AcRhH6 [R-3m] by GGA-PBEsol → wavenumber of the lowest-lying optical phonon at the Brillouin zone centre (negative if imaginary) 83.89 cm-1, relative permittivity εr (electronic contribution, averaged over directions) 7.115, orientationally averaged refractive index in the long-wavelength limit 2.667, signed birefringence (nε − nω) -0.014